First-principles data

Rb3TlIn4Se4 (#8) by AM05 (remark: doubtful: it includes the strain energy of another functional's geometry) → ΔE_mix vs. Cmcm RbInSe and Cmcm TlInSe -8.314 meV/atom
RbTlIn2Se2 (P-1) by HSE06 (remark: doubtful: the cell and its end members may not have kept one structure) → ΔE_mix vs. Cmcm RbInSe and Cmcm TlInSe -9.016 meV/atom
RbTl3In4Se4 (#8) by HSE06 (remark: doubtful: the cell and its end members may not have kept one structure) → ΔE_mix vs. Cmcm RbInSe and Cmcm TlInSe -5.176 meV/atom